the reaction Rh(EtCp)(cod)* + H* → Rh(cod)* + EtCpH* on Rh(211), EtCpH: 1-ethylcyclopentadiene, cod: 1,5-cyclooctadiene | harmonic transition-state theory on r2SCAN+rVV10//rev-vdW-DF2 (remark: the same calculation in rev-vdW-DF2 missed its lab check on barriers; an adsorbate's ring lies on the surface, and has nearly left its metal; the saddle is only one stage's, and another may be higher; a lower path, on which other bonds change too, may exist; the barrier may be far too high, as the path may not begin at the reactant's lowest pose; DFT didn't follow the whole path; the slab's lower magnetic state isn't used) | log10 of the forward rate constant in s⁻¹ (200 °C, per site at unit coverages) 0.7 | log10 of the forward rate constant in s⁻¹ (300 °C, per site at unit coverages) 2.8 | log10 of the forward rate constant in s⁻¹ (400 °C, per site at unit coverages) 4.3
reaction AlH3(N(CH3)3)* → AlH2(N(CH3)3)* + H* on Al/Ni-terminated NiAl(110) precovered with 1.2 iPr-amd per nm², 1.64 nm² cell, iPr-amd: N,N'-diisopropylacetamidinate | harmonic transition-state theory on RPBE//rev-vdW-DF2 (remark: may be too fast, as any rise to the separated fragments isn't counted) | log10 of the forward rate constant in s⁻¹ (200 °C) 9.6 | log10 of the forward rate constant in s⁻¹ (300 °C) 10.2 | log10 of the forward rate constant in s⁻¹ (400 °C) 10.6 | log10 of the reaction probability per collision from the gas (300 °C, if the layer doesn't block it) -5.5
reaction Hf(cyclo[CCHCHCHCH])CpCl* → Hf(cyclo[CCHCHCHCH])(Cp)* + Cl* on Hf/N-terminated HfN(100) | harmonic transition-state theory on r2SCAN+rVV10//rev-vdW-DF2 (remark: the same calculation in rev-vdW-DF2 missed its lab check on barriers) | log10 of the forward rate constant in s⁻¹ (200 °C) 1.7 | log10 of the forward rate constant in s⁻¹ (300 °C) 3.5 | log10 of the forward rate constant in s⁻¹ (400 °C) 4.8 | log10 of the backward rate constant in s⁻¹ (300 °C, per site at unit coverages) 4.8
reaction Ir(cyclo[CCH2CH2CHCHCH2CH2CH])(Cp)* → Ir(Cp)* + cyclo[CCH2CH2CHCHCH2CH2CH]* on Ir(111) | harmonic transition-state theory on RPBE//rev-vdW-DF2 (remark: an adsorbate's ring lies on the surface, and has nearly left its metal; no saddle was found on the path) | log10 of the forward rate constant in s⁻¹ (200 °C) 1.5 | log10 of the forward rate constant in s⁻¹ (300 °C) 3.8 | log10 of the forward rate constant in s⁻¹ (400 °C) 5.5
the reaction Al(C2H5)2* + CuI* → Al(C2H5)2I* + Cu* on Al/Cu-terminated θ-CuAl2(101) | harmonic transition-state theory on rev-vdW-DF2 (remark: this method missed its lab check on barriers) | log10 of the forward rate constant in s⁻¹ (200 °C, per site at unit coverages) 10.7 | log10 of the forward rate constant in s⁻¹ (300 °C, per site at unit coverages) 10.9 | log10 of the forward rate constant in s⁻¹ (400 °C, per site at unit coverages) 11.0
reaction Ni(acac)2* → Ni(CH3C(O)CHC(CH2)O)(acac)* + H* on Ni/Si-terminated NiSi(111) precovered with 1.3 acac per nm², 1.54 nm² cell, acac: acetylacetonate | harmonic transition-state theory on rev-vdW-DF2 (remark: this method missed its lab check on clean surfaces' barriers; may be too fast, as any rise to the separated fragments isn't counted) | log10 of the forward rate constant in s⁻¹ (200 °C) 1.8 | log10 of the forward rate constant in s⁻¹ (300 °C) 3.7 | log10 of the forward rate constant in s⁻¹ (400 °C) 5.0 | log10 of the reaction probability per collision from the gas (300 °C, if the layer doesn't block it) -1.6
reaction Ru(C2H5)Cp(CO)2* → Ru(CH3CH)Cp(CO)2* + H* on Ru(10-11) | harmonic transition-state theory on rev-vdW-DF2 (remark: this method missed its lab check on barriers; the barrier may be far too high, as the path may not begin at the reactant's lowest pose) | log10 of the forward rate constant in s⁻¹ (200 °C) 7.5 | log10 of the forward rate constant in s⁻¹ (300 °C) 8.6 | log10 of the forward rate constant in s⁻¹ (400 °C) 9.4 | log10 of the reaction probability per collision from the gas (300 °C) 0.0
IrCl3* ⟶ IrCl2* + Cl* on a 7.6 nm⁻² Si-precovered, Si-terminated IrSi(011) surface (b < a < c), 1.57 nm² surface supercell | harmonic transition-state theory on r2SCAN+rVV10//rev-vdW-DF2 (remark: the same calculation in rev-vdW-DF2 missed its lab check on clean surfaces' barriers; an adsorbed state may be short-lived; it may split as it lands; no saddle, as the path falls straight to the products; may be too fast, as any rise to the separated fragments isn't counted) | log10 of the forward rate constant in s⁻¹ (200 °C) 11.8 | log10 of the forward rate constant in s⁻¹ (300 °C) 12.0 | log10 of the forward rate constant in s⁻¹ (400 °C) 12.2
CH2OH* dissociation to CHOH* and H* on Mo/Si-terminated t-MoSi2(110) | harmonic transition-state theory on rev-vdW-DF2 (remark: this method missed its lab check on barriers) | log10 of the forward rate constant in s⁻¹ (200 °C) 7.4 | log10 of the forward rate constant in s⁻¹ (300 °C) 8.5 | log10 of the forward rate constant in s⁻¹ (400 °C) 9.3 | log10 of the backward rate constant in s⁻¹ (300 °C, per site at unit coverages) 8.6
the reaction SiH3Cl* → SiH2Cl* + H* on Si-terminated tetragonal WSi2(112) precovered with 16.9 F per nm², 1.24 nm² cell | harmonic transition-state theory on optB88-vdW//rev-vdW-DF2 (remark: the same calculation in rev-vdW-DF2 missed its lab check on clean surfaces' barriers; the surface itself rearranges; the layer has a lower arrangement that the search missed; the barrier may be too high, as the path starts above the reactants' lowest state; the layer rearranges into a higher form than its reference, and a lower one may exist; may include a further rebuilding of the surface) | log10 of the forward rate constant in s⁻¹ (200 °C) -14.1 | log10 of the forward rate constant in s⁻¹ (300 °C) -9.7 | log10 of the forward rate constant in s⁻¹ (400 °C) -6.6
surface reaction Si3H8* + Br* → SiH3SiH2SiH2* + HBr* on ScSi(010) (setting c < a < b) with a mixed Sc/Si surface termination | harmonic transition-state theory on RPBE//rev-vdW-DF2 (remark: no saddle, and the path may rise further) | log10 of the forward rate constant in s⁻¹ (200 °C, per site at unit coverages) -16.2 | log10 of the forward rate constant in s⁻¹ (300 °C, per site at unit coverages) -10.7 | log10 of the forward rate constant in s⁻¹ (400 °C, per site at unit coverages) -6.8
reaction Ni(Cp)* → Ni(cyclo[CCHCHCHCH])* + H* on Si-terminated NiSi2(111) precovered with 15.6 Ni per nm², 1.15 nm² surface supercell | harmonic transition-state theory on optB88-vdW//rev-vdW-DF2 (remark: the same calculation in rev-vdW-DF2 missed its lab check on clean surfaces' barriers) | log10 of the forward rate constant in s⁻¹ (200 °C) 3.1 | log10 of the forward rate constant in s⁻¹ (300 °C) 4.7 | log10 of the forward rate constant in s⁻¹ (400 °C) 5.9 | log10 of the backward rate constant in s⁻¹ (300 °C, per site at unit coverages) 11.9
reaction AlCpI* → Al(Cp)* + I* on Al-terminated Ni2Al3(10-11) | harmonic transition-state theory on RPBE//rev-vdW-DF2 | log10 of the forward rate constant in s⁻¹ (200 °C) 11.6 | log10 of the forward rate constant in s⁻¹ (300 °C) 11.7 | log10 of the forward rate constant in s⁻¹ (400 °C) 11.8 | log10 of the backward rate constant in s⁻¹ (300 °C, per site at unit coverages) 3.5
SiClI3(a) → SiI3(a) + Cl(a) on CoSi2(110)-Co/Si | harmonic transition-state theory on r2SCAN+rVV10//rev-vdW-DF2 (remark: the same calculation in rev-vdW-DF2 missed its lab check on barriers; a lower path, on which other bonds change too, may exist) | log10 of the forward rate constant in s⁻¹ (200 °C) 5.4 | log10 of the forward rate constant in s⁻¹ (300 °C) 6.7 | log10 of the forward rate constant in s⁻¹ (400 °C) 7.7 | log10 of the backward rate constant in s⁻¹ (300 °C, per site at unit coverages) -4.4 | log10 of the reaction probability per collision from the gas (300 °C) -0.3
N2H4* + I* → NH2NH* + HI* over Mo(110) at an I precoverage of 5.3 per nm², 1.12 nm² surface supercell | harmonic transition-state theory on RPBE//rev-vdW-DF2 (remark: the layer rearranges into a higher form than its reference, and a lower one may exist; the barrier may be too high, as the path starts above the reactants' lowest state) | log10 of the forward rate constant in s⁻¹ (200 °C, per site at unit coverages) 1.3 | log10 of the forward rate constant in s⁻¹ (300 °C, per site at unit coverages) 3.5 | log10 of the forward rate constant in s⁻¹ (400 °C, per site at unit coverages) 5.0
reaction Ru(C6H6)(chd)* → Ru(cyclo[CH2CHCHCHCHCH])(C6H6)* + H* on Al-terminated RuAl(100) precovered with 22.3 Ru per nm², 1.61 nm² cell, chd: 1,3-cyclohexadiene | harmonic transition-state theory on r2SCAN+rVV10//rev-vdW-DF2 (remark: the same calculation in rev-vdW-DF2 missed its lab check on clean surfaces' barriers; the surface itself rearranges; may include the slab's own magnetism; an adsorbate's ring lies on the surface, and has nearly left its metal; it may split as it lands; the barrier may be far too high, as the path may not begin at the reactant's lowest pose; the saddle has no imaginary mode on a rigid slab; the program warned about an electronic state; the search may have missed a lower arrangement of the layer; DFT didn't follow the whole path; may be too fast, as any rise to the separated fragments isn't counted) | log10 of the forward rate constant in s⁻¹ (200 °C) -2.1 | log10 of the forward rate constant in s⁻¹ (300 °C) 0.6 | log10 of the forward rate constant in s⁻¹ (400 °C) 2.4
Ti(CH3)Cl3* dissociation into Ti(CH3)Cl2* and Cl* on Al-terminated Al3Ti(110) with 17.1 preadsorbed H atoms per nm², 1.4 nm² surface supercell | harmonic transition-state theory on optB88-vdW//rev-vdW-DF2 (remark: the same calculation in rev-vdW-DF2 missed its lab check on clean surfaces' barriers; the search may have missed a lower arrangement of the layer; may be too fast, as any rise to the separated fragments isn't counted) | log10 of the forward rate constant in s⁻¹ (200 °C) 11.1 | log10 of the forward rate constant in s⁻¹ (300 °C) 11.3 | log10 of the forward rate constant in s⁻¹ (400 °C) 11.5
loss of one I atom from adsorbed SiF2I2 to the surface, forming SiF2I* and I*, on Si-terminated Mo5Si3(110) | harmonic transition-state theory on r2SCAN+rVV10//rev-vdW-DF2 (remark: the same calculation in rev-vdW-DF2 missed its lab check on barriers) | log10 of the forward rate constant in s⁻¹ (200 °C) 10.2 | log10 of the forward rate constant in s⁻¹ (300 °C) 10.6 | log10 of the forward rate constant in s⁻¹ (400 °C) 10.9 | log10 of the backward rate constant in s⁻¹ (300 °C, per site at unit coverages) -5.9 | log10 of the reaction probability per collision from the gas (300 °C) -1.6
CH2CHCHC* dissociation to CHCHCHC* + H* over Si-terminated HfSi(210) (lattice constants b < c < a) | harmonic transition-state theory on rev-vdW-DF2 (remark: this method missed its lab check on barriers) | log10 of the forward rate constant in s⁻¹ (200 °C) 4.0 | log10 of the forward rate constant in s⁻¹ (300 °C) 5.6 | log10 of the forward rate constant in s⁻¹ (400 °C) 6.7 | log10 of the backward rate constant in s⁻¹ (300 °C, per site at unit coverages) 4.4
the reaction Al(CH3CH(CH2)CH3)(EtCp)* → Al(CH3CH(CH2)CH3)* + (EtCp)* on Al/Ir-terminated IrAl(110) | harmonic transition-state theory on r2SCAN+rVV10//rev-vdW-DF2 (remark: the same calculation in rev-vdW-DF2 missed its lab check on barriers; an adsorbate's ring lies on the surface, and has nearly left its metal) | log10 of the forward rate constant in s⁻¹ (200 °C) 9.6 | log10 of the forward rate constant in s⁻¹ (300 °C) 10.2 | log10 of the forward rate constant in s⁻¹ (400 °C) 10.7
the reaction MoP* → Mo* + P* on Mo/N-terminated β-Mo2N(001) | harmonic transition-state theory on RPBE//rev-vdW-DF2 | log10 of the forward rate constant in s⁻¹ (200 °C) 7.0 | log10 of the forward rate constant in s⁻¹ (300 °C) 8.0 | log10 of the forward rate constant in s⁻¹ (400 °C) 8.7 | log10 of the backward rate constant in s⁻¹ (300 °C, per site at unit coverages) 8.4
reaction CH* → C* + H* on Al-terminated D023-ZrAl3(110) | harmonic transition-state theory on r2SCAN+rVV10//rev-vdW-DF2 (remark: the same calculation in rev-vdW-DF2 missed its lab check on barriers; the surface itself rearranges) | log10 of the forward rate constant in s⁻¹ (200 °C) -5.8 | log10 of the forward rate constant in s⁻¹ (300 °C) -2.5 | log10 of the forward rate constant in s⁻¹ (400 °C) -0.2 | log10 of the backward rate constant in s⁻¹ (300 °C, per site at unit coverages) 3.8
the reaction Ta(CH3)NCl2* → TaNCl2* + CH3* on N-terminated ε-TaN(10-11) | harmonic transition-state theory on optB88-vdW//rev-vdW-DF2 (remark: the same calculation in rev-vdW-DF2 missed its lab check on barriers; an earlier saddle may be higher) | log10 of the forward rate constant in s⁻¹ (200 °C) 6.8 | log10 of the forward rate constant in s⁻¹ (300 °C) 7.8 | log10 of the forward rate constant in s⁻¹ (400 °C) 8.5 | log10 of the backward rate constant in s⁻¹ (300 °C, per site at unit coverages) 2.9
loss of one O atom from adsorbed N2O to the Pt(111) surface, leaving N2* and O* | harmonic transition-state theory on RPBE//rev-vdW-DF2 (remark: the reactant is unbound in this method, so this means little) | log10 of the forward rate constant in s⁻¹ (200 °C) 4.6 | log10 of the forward rate constant in s⁻¹ (300 °C) 5.9 | log10 of the forward rate constant in s⁻¹ (400 °C) 6.8